{"compound": "V_O close to the interface of SiO2 with unstrained Si0.25Ge0.75(001)", "system": "1.4 Å into the amorphous SiO2 from interface 1, total charge 0, reaction: Si-Si + H2 → Si-H + H-Si", "method": "r2SCAN+rVV10", "remark": "one path at one site in one model; not checked against measurements", "TS energy referenced to the separated reactants, neutral site and gas-phase H2 [eV]": 2.48}